Computed values

formula  case  theory  remark  result
SiCl2OC(CH3)(CHC(CH3)(O))(a) → acac(a) + SiCl2(a) on CoSi2 (110) with Co/Si termination  acac: acetylacetonate  optB88-vdW//rev-vdW-DF2  not checked against measurements  ΔE_rxn (species adsorbed separately) 0.23 eV
CH3OH* → CH3* + OH* on the Ir(211) surface with 1.6 (EtCp) nm⁻² preadsorbed  periodic surface cell of 1.82 square nanometres  optB88-vdW//rev-vdW-DF2  not checked against measurements  ΔE_rxn (species adsorbed separately) -1.07 eV
dissociation of adsorbed CHNH2 into adsorbed NH2 and CH on the Al-terminated Ni2Al3(10-11) surface  -  r²SCAN+rVV10//rev-vdW-DF2  not checked against measurements  ΔE_rxn (species adsorbed separately) -2.39 eV
dissociation of adsorbed SiH2OCH(CH3)2 into adsorbed SiHOCH(CH3)2 and H on Si/Ti-terminated C54 TiSi2(131) (a < b < c setting)  -  rev-vdW-DF2  not checked against measurements  ΔE_rxn (species adsorbed separately) 0.08 eV
reaction Mo(C6H6)2* + O* → Mo(C6H6)* + cyclo[CH(O)CHCHCHCHCH]* on Mo(321)  -  RPBE//rev-vdW-DF2  this method puts whole depositions too far uphill; an adsorbate's ring lies on the surface, and has nearly left its metal  ΔE_rxn (species adsorbed separately) 0.86 eV
otherwise H-covered Si(001)-2×1  reaction Ge2H5* + H* → GeH2* + GeH4(g) (elimination from an adsorbed fragment; the group's GeH3 leaves with the other site's H, and its Ge atom bonds to that site) at the two atoms of one dimer (Si-Ge2H5 and Si-H), 2.36 nm² cell  HSE06-D3(BJ)//r²SCAN+rVV10 with a ωB97M-V cluster correction  not checked against measurements; other bonds change too  energy of the separated products relative to the initial state 1.66 eV; ΔE_rxn to the adsorbed products, prior to product desorption 1.34 eV; volatile by-product desorption energy 0.31 eV
β-Si3N4(0001) slab capped with 6.0 NH2/nm² and 6.0 NH/nm²  etch step (*N)SiF3 + HCl(g) + NH3(g) → *NH + NH3(g) + SiClF3(g) (HCl breaking the last Si-N back bond, with NH3 as the proton's relay; once the site has reacted with 2 HF), lateral cell size: 1.50 nm²  r²SCAN+rVV10  not checked against measurements  energy of the separated products relative to the separated reactants -0.14 eV; relative energy of the adsorbed product state (separated reactants = 0) -1.54 eV; product desorption energy (total for both gas molecules) 1.40 eV
adsorbate-free α-Al2O3(1-102)  etch step SF4(g) → F (on 1 Al) + SF3 (on 1 O) (SF4 breaking its S-F bond), lateral cell size: 1.22 nm²  HSE06-D3(BJ)//r²SCAN+rVV10  not checked against measurements  reaction energy from separated reactants to product -1.70 eV
elementary step Me-amd_ads + CH3OH_ads → HMe-amd_ads + CH3O_ads on the (0001) facet of Co  HMe-amd: N,N'-dimethylacetamidine, Me-amd: N,N'-dimethylacetamidinate  RPBE//rev-vdW-DF2  not checked against measurements  ΔE_rxn (species adsorbed separately) 0.02 eV
the reaction SiH4* → SiH3* + H* on Si-terminated PtSi(011) (axes b < a < c) precovered with 17.7 Pt per nm²  1.58 nm² cell  optB88-vdW//rev-vdW-DF2  not checked against measurements; an adsorbed state may be short-lived; it may split as it lands; a bond is so stretched that an adsorbate may be little more than its pieces  ΔE_rxn (species adsorbed separately) -1.71 eV
HfAl2O5 (amorphous)  reaction Al-O + HCl → Al-Cl + H-O of one molecule with one Al-O bond, single site picked for low TS energy, d(Al–O) = 1.99 Å, attacked Al coordination 5 O, leaving O coordination 2 Al + 1 Hf, angles to the bond at that O = 86°, 130°  r²SCAN on r²SCAN+rVV10 geometries  the same calculation in r2SCAN+rVV10 missed its lab check on reaction energies; a learned potential made the glass; other bonds change too; the search is unsure in glasses with a metal; the molecule falls apart with no barrier  ΔrE relative to the infinitely separated molecule and glass, negative if exoergic 0.05 eV
BF3* → BF2* + F* on Rh(100)  -  r²SCAN+rVV10//rev-vdW-DF2  not checked against measurements  ΔE_rxn (species adsorbed separately) 0.36 eV